First-principles data

Crystal	Symmetry	System	Theory	Remark	Result
Mg_Al at the 180° domain wall parallel to (112̄0) in hexagonal wurtzite AlN	-	armchair-type IDB, defect with net charge -1e, defect coverage of one per 107 Å², planar wall displacement	HSE06 on r2SCAN+rVV10 geometries	not checked against measurements; uncorrected for its images' field, which can attract the wall	barrier to the wall stepping through the defect in the more favorable direction 1.916 eV; activation energy for the domain wall to step through the defect (harder direction) 1.916 eV; overall activation energy for the domain wall to cross the defect, easier direction 2.062 eV; highest overall energy barrier for domain-wall motion past the defect in the harder direction 2.062 eV
the reaction N2H4* → 2 NH2* on Ru(0001) precovered with 1.9 (EtCp) per nm²	-	1.59 nm² cell	harmonic transition-state theory on RPBE//rev-vdW-DF2	-	log10 of the site-normalized backward rate constant in s⁻¹ at unit coverages, 300 °C -6.8
monoclinic P21/c ZrO₂ co-doped with Lu (6.25%) and Nb (6.25%) on the cation sublattice	-	fully relaxed, single Zr₂₈Lu₂Nb₂O₆₄ SQS	r2SCAN+rVV10	-	effective CN of Lu 6.8; average bond distance of Lu to its bonded neighbors 2.221 Å; effective CN of Zr 6.7; average bond distance of Zr to its bonded neighbors 2.141 Å; effective CN of Nb 6.5; average bond distance of Nb to its bonded neighbors 2.045 Å
T-phase (P42/nmc) HfO₂ (100) film with 16 layers of metal ions and vacuum on both sides	-	Miller indices referred to a 3.6 × 3.6 × 5.2 Å cell, clean surface	one-shot HSE06 on r2SCAN+rVV10 orbitals and geometries	this method missed its lab check; the k-mesh can miss a band edge	average bulk-referenced IP of the two surfaces 6.91 eV
single MoS₂ sheet placed on a single polar sheet of CuGaP₂Se₆	-	2×2 cell on a 1×1 polar layer, mismatch taken up by the polar layer, as its dipole flips from pointing away from MoS₂ to pointing at it	optB86b-vdW	not checked against measurements	energy change per unit area -1.68 meV Å⁻²; variation of the out-of-plane electrostatic potential step Δφ (upper vacuum minus lower vacuum) 0.579 V; average ESP shift at MoS₂ sites relative to polar-layer sites 0.247 V
polar orthorhombic ZrO₂ (space group 29) with cation-site Ba at 3.12% and compensating O vacancies on 1.56% of the O sublattice	-	film constrained in plane to the (111) net of the polar phase, biaxially strained by -1%, own lowest-energy orientation, alloy modeled by one Zr₃₁BaO₆₃ SQS	DFT (LDA)	not checked against measurements	min(apc, bpc, cpc) 4.999 Å; pseudocubic lattice parameter bpc, with apc ≤ bpc ≤ cpc 5.034 Å; largest pseudocubic lattice parameter 5.210 Å
polycrystalline bcc W interconnect line with a 1 nm nonconducting liner	-	trench twice as deep as wide, 295 K, diffuse walls, grain length a third of the conductor's width	r2SCAN + a Boltzmann-Landauer line model	not checked against measurements; some of the line model's inputs missed their lab checks	R/L at 12 nm trench width 2470 Ω/μm
a-InGaZnO₄ cooled at a rate of 3 × 10¹² K/s	-	H atom (of a hydroxyl; nearest O at 0.991 and 1.74 Å; its O has Zn at 2.02 Å (which has 4 O), Ga at 2.16 Å (5 O), In at 2.32 Å (6 O)) at interstitial H (charge +1; as a hydroxyl; nearest metals Zn at 2.4 Å, Zn at 2.5 Å, In at 2.6 Å, Ga at 2.9 Å and In at 3.0 Å)	HSE06 on r2SCAN geometries	such values missed their lab check, which had only other elements; a learned potential made the glass; includes a lasting rearrangement of the glass	quadrupolar coupling C_Q(²H) 0.219 MHz; asymmetry parameter η of the electric field gradient tensor 0.05
gas-phase reaction Te(NMe2)2 → TeH(NMe2) + MeN=CH2	-	-	ωB97M-V//PBE0-D3(BJ)	not checked against measurements	reaction enthalpy at 298 K 68.5 kJ mol⁻¹; G(products) − G(reactants) at 298 K and 1 bar 16 kJ mol⁻¹; G(products) − G(reactants) at 500 K and 1 bar -22 kJ mol⁻¹; G(products) − G(reactants) at 700 K and 1 bar -60 kJ mol⁻¹
the gas-phase dissociative ionization e⁻ + CHF=CF → C2F2⁺ + H + 2 e⁻	-	parent molecule: 1,2-difluorovinyl radical	CCSD(T)//ωB97X-D3(BJ)	not checked against measurements	thermodynamic energy threshold E_thr at 0 K 13.82 eV
hydroxylated wurtzite ZnO(0001), with 5.6 bridging OH per nm²	-	band of the antisymmetric C-H stretch of CH3 bonded to Si (6 modes per cell) at the reacting site after the step O-H* + SiMe3(NMe2) → O-SiMe3* + HNMe2, 1.1 nm² cell	rev-vdW-DF2	not checked against measurements; the slab has an unscreened polarization field; the product may have lower forms	surface-normal component of the infrared intensity per cell 35 km/mol
low-cristobalite SiO₂ (101) facet terminated by single silanols at 4.9/nm²	-	C atom (in C10H24N3W; bonded to 3 H and C; one of 6 alike) of the adsorbed product of the step O-H* + W(NtBu)2(NMe2)2 → O-W(NtBu)2(NMe2)* + HNMe2, coverage = 0.61/nm2	r2SCAN on r2SCAN+rVV10 geometries	the product may have lower forms	initial-state Bader charge of C (no core hole) 0.01 e; Bader charge on core-ionised C, counting the hole's positive charge -1.11 e; adsorbate Bader electron gain in the core-hole state (overstates charge transfer) 0.07; full span of initial-state C 1s XPS shifts within the set of like atoms (highest − lowest) 0.30 eV
gas-phase reaction BI2 → BI + I	-	-	ωB97M(2)//PBE0-D3(BJ)	not checked against measurements	bond dissociation enthalpy at 298 K 209.5 kJ mol⁻¹
TiN (100), bare	-	reaction H2 → H* + H* (on the surface's metal atoms), 1.16 nm² surface unit cell, gas-phase pressure of 10 Pa	transition-state theory on rev-vdW-DF2//r2SCAN+rVV10	r2SCAN+rVV10 missed its lab check on barriers; assumes that the H is carried off	base-10 logarithm of the per-site net rate in s⁻¹ at 150 °C, assuming no competing reactions -10.1; base-10 logarithm of the per-site net rate in s⁻¹ at 250 °C, assuming no competing reactions -7.6; base-10 logarithm of the per-site net rate in s⁻¹ at 350 °C, assuming no competing reactions -5.8; base-10 logarithm of the per-site net rate in s⁻¹ at 450 °C, assuming no competing reactions -4.6
calcium–gold neutral-atom pair in isolation	-	lowest-lying electronic state obtained	scalar-relativistic r2SCAN	-	energy of the HOMO with the atoms 1.3 Å apart -2.73 eV; energy of the HOMO with the atoms 1.4 Å apart -2.62 eV; energy of the HOMO with the atoms 1.5 Å apart -2.50 eV; energy of the HOMO with the atoms 1.6 Å apart -2.86 eV; energy of the HOMO with the atoms 1.8 Å apart -2.99 eV; energy of the HOMO with the atoms 2 Å apart -3.14 eV
InCl₃ on Si(100)(2×1) with a single OH and a single H on each dimer, the OH groups aligned on one side of the row	-	non-dissociative adsorption, θ = 0.85 nm⁻²	rev-vdW-DF2//r2SCAN+rVV10	not checked against measurements; counts from the monomer, though the vapour can be largely dimers	adsorption energy E_ads (negative = exothermic) -1.31 eV
the gas-phase dissociation BMe2(NHtBu) → BMe2 + NHtBu	-	-	PBE0-D3(BJ)//ωB97X-D3(BJ)	not checked against measurements	ΔE_diss(0 K) 5.33 eV
V_O in a-Ga₂O₃	-	-	DFT-r2SCAN	a learned potential made the glass; not checked against measurements	std. dev. over sites of the lowest single-hop barrier for the vacancy to move, charge +2 0.31 eV
AuAl₂ (purple plague)	Fm3̄m	Cl interstitial	RPBE + defect scattering theory	not checked against measurements; a host atom left its site as it relaxed; spin-orbit coupling would change it	residual resistivity per atomic percent in the dilute limit 14.2 μΩ cm per at.%
intrinsic stacking fault on (111) in a random diamond-cubic Si0.5Ge0.5 alloy	-	unsegregated	DFT-r2SCAN	this method missed its lab check	stacking fault energy (SFE) 62.4 mJ/m²
Ti adatom on freestanding monolayer 1T-PtS₂	-	-	r2SCAN+rVV10	the same atoms are lower as another defect; such values missed their lab check	trap level Et − Ev (2+/0) -0.04 eV; trap depth Ec − Et (2+/0) 2.10 eV; (+2/0) charge transition level relative to the vacuum level -6.72 eV
gas-phase ion-pair formation e⁻ + Si(iPr)Cl3 → Si(iPr)Cl2⁺ + Cl⁻ + e⁻	-	-	PBE0-D3(BJ)//ωB97X-D3(BJ)	not checked against measurements	thermodynamic energy threshold E_thr at 0 K 8.31 eV
coincidence interface of Si-terminated CoSi2(111) with Ta-terminated WC-type TaN(0001)	-	7:12 lattice match, 10.9° rotation, strains of -2.2% and -2.2% in TaN	RPBE	the same calculation in r2SCAN missed its lab check; an idealized interface	adhesion energy 3.29 J/m2
an adatom of S on free-standing monolayer WS2 (2H) under 2% biaxial tension	-	-	r2SCAN+rVV10	-	thermodynamically stable charge state with the Fermi level at mid-gap 0.00 e